DFT results

Calculations on RbAgMg<sub>2</sub>F<sub>6</sub> (P4/mmm) with r²SCAN yield a formation enthalpy of -3.15 eV/atom.
With HSE, we obtain for C<sub>8</sub>H<sub>5</sub>BrO<sub>3</sub> (P2<sub>1</sub>/c) a computed smallest direct gap of 3.10 eV and a computed energy gap including spin-orbit interaction of 3.09 eV.
With r²SCAN, we obtain for ErH3 (P-3c1) an interband part of Im ε(ω) at a photon energy of 0.5 eV of 0.00, an interband part of Im ε(ω) at a photon energy of 0.75 eV of 0.00, an interband part of Im ε(ω) at a photon energy of 1 eV of 0.00, an interband part of Im ε(ω) at a photon energy of 1.25 eV of 0.00, an interband part of Im ε(ω) at a photon energy of 1.5 eV of 0.01 and an interband part of Im ε(ω) at a photon energy of 2 eV of 0.47.
With r²SCAN+rVV10, we obtain for KLiTiSe<sub>3</sub> (C2/c) a 3p orbital population per K atom (occupied states) of 6.0, a normalized first moment of the occupied K 3p projected density of states about the VBM of -13.65 eV, a 3d orbital population per Ti atom (occupied states) of 2.6, a normalized first moment of the occupied Ti 3d projected density of states about the VBM of -2.56 eV, a 4p orbital population per Se atom (occupied states) of 4.9 and a normalized first moment of the occupied Se 4p projected density of states about the VBM of -2.32 eV.
With r²SCAN, we obtain for SrCu<sub>2</sub>Ag<sub>3</sub> (P6/mmm) a Fermi-level DOS projected onto Sr 4d orbitals (per eV per Sr atom) of 0.64, a Fermi-level DOS projected onto Cu 3d orbitals (per eV per Cu atom) of 0.073 and a Fermi-level DOS projected onto Ag 4d orbitals (per eV per Ag atom) of 0.067.
Calculations on PdCuAu<sub>14</sub> (P4/mmm) with r²SCAN yield an unscreened Drude plasma frequency ħω_p of 7.35 eV, a plasmonic quality factor −ε<sub>1</sub>/ε<sub>2</sub> at 633 nm of 1.3, a solar absorptance at zero transmittance of 24 %, a VLT (10 nm film) of 44 %, a width of the hyperbolic frequency range of 0.00 eV and an interband ε<sub>2</sub> averaged over 800–2500 nm of 7.2.
Calculations on Sc<sub>2</sub>ZrCu<sub>4</sub>Si<sub>4</sub> (Immm) with r²SCAN yield a d<sub>NN</sub>(Cu–Si) of 2.35 Å, a d<sub>NN</sub>(Zr–Si) of 2.80 Å and a d<sub>NN</sub>(Sc–Si) of 2.83 Å.
With r²SCAN, we obtain for SrAgSi (I-4m2) a Drude plasma energy ħΩ_p of 2.86 eV, a Fermi velocity v<sub>F</sub> (rms) of 3.08 ×10⁵ m/s, a ρ<sub>0λ</sub> product of 24.8 ×10⁻¹⁶ Ω m², an ω<sub>p</sub>,min of 2.63 eV, a largest principal plasma frequency of 3.27 eV and a ρλ along the most favorable axis of 23.7 ×10⁻¹⁶ Ω m².
Calculations on Ba<sub>6</sub>CuAg<sub>3</sub> (P2<sub>1</sub>/m) with r²SCAN yield a formation enthalpy of -0.11 eV/atom.
With HSE, we obtain for Y<sub>3</sub>ScO<sub>6</sub> (Cmc2<sub>1</sub>) a computed band gap of 5.39 eV.
With r²SCAN+rVV10, we obtain for C<sub>30</sub>H<sub>28</sub>Cl<sub>2</sub>N<sub>4</sub>O<sub>2</sub>Pt (P-1) a mean atomic volume of 9.8 A^3/atom.
Calculations on Rb2Ca2USe6 (C2/m, no. 12) with r²SCAN+rVV10 shifted to the HSE06 gap yield a RI (long-wavelength limit) of 2.24, an optical dielectric constant of 5.01, a 589 nm refractive index of 2.50, a long-wavelength birefringence of 0.129, a 589 nm birefringence of 0.255 and an optical absorption edge at 1 μm⁻¹ (direct transitions only) of 2.51 eV.
Calculations on Rb<sub>3</sub>CaCe<sub>3</sub>S<sub>8</sub> (R-3m) with r²SCAN+rVV10 yield a d<sub>NN</sub>(Ce–S) of 2.75 Å, a d<sub>NN</sub>(Ca–S) of 2.84 Å and a d<sub>NN</sub>(Rb–S) of 3.32 Å.
Calculations on RhIrIn<sub>2</sub> (Pmmm) with r²SCAN yield a Drude plasma energy ħΩ_p of 5.28 eV, a Fermi velocity v<sub>F</sub> (rms) of 7.85 ×10⁵ m/s, a ρ<sub>0λ</sub> product of 14.7 ×10⁻¹⁶ Ω m², an ω<sub>p</sub>,min of 4.31 eV, a largest principal plasma frequency of 6.38 eV and a ρλ along the most favorable axis of 9.70 ×10⁻¹⁶ Ω m².
Calculations on Sr<sub>2</sub>Mg<sub>6</sub>Ge<sub>3</sub> (P-62m) with r²SCAN yield an interband part of Im ε(ω) at a photon energy of 3 eV of 18 and an interband part of Im ε(ω) at a photon energy of 5 eV of 3.9.
With r²SCAN, we obtain for Y<sub>4</sub>SiAsSe<sub>2</sub> (P2/m) a mean atomic volume of 24.6 A^3/atom.